* intermetallic Cu4ZnAl (space group C2/m, no. 12): DFT-r2SCAN G 38.9 GPa, E 107 GPa, Poisson's ratio ν 0.38, D_calc 7.85 g/cm3, modulus of hydrostatic compression 145 GPa, AU 22